Simulation summary

Formula, Symmetry, Case, Theory, Remark, Result
C1 Ge3, P3m1, +0.8% biaxial strain in the (0001) plane, DFT-PBE, doubtful, mean carrier speed at the Fermi energy 4.263 10⁵ m/s
Co1 Mo3, Cmmm, -, DFT (LDA), -, mean carrier speed at the Fermi energy 4.360 10⁵ m/s
Ag1 Cu1 Ni2, Fm-3m, -, DFT-PBEsol, -, mean carrier speed at the Fermi energy 1.951 10⁵ m/s; highest spin magnetic moment among all atomic sites 0.186 Bohr magnetons
L12 Ni₃Si, -, -, DFT-PBE, -, mean carrier speed at the Fermi energy 1.625 10⁵ m/s
In1 N1, P-6m2, -, WC, -, mean carrier speed at the Fermi energy 4.060 10⁵ m/s
Ag2 Pd1 Sn1, P3m1, -, DFT-r2SCAN, -, mean carrier speed at the Fermi energy 7.238 10⁵ m/s
As2 W1, I4/mmm, -, DFT (LDA), doubtful, mean carrier speed at the Fermi energy 5.324 10⁵ m/s
hcp Pb, -, -, DFT-r2SCAN, doubtful, mean carrier speed at the Fermi energy 10.68 10⁵ m/s
Hg1 Pb1 Se2, R-3m, -, LDA (VWN), -, mean carrier speed at the Fermi energy 4.937 10⁵ m/s
N2 W1 Zr1, P-3m1, -, DFT-r2SCAN, doubtful, mean carrier speed at the Fermi energy 3.655 10⁵ m/s
B1 C1 Nb1 V1, R3m, -, DFT-r2SCAN, -, mean carrier speed at the Fermi energy 3.844 10⁵ m/s
L12 Ni₃Ge, Pm-3m, on the lattice of Ni3Mn, DFT-PBEsol, -, mean carrier speed at the Fermi energy 1.652 10⁵ m/s; highest spin magnetic moment among all atomic sites 0.000 Bohr magnetons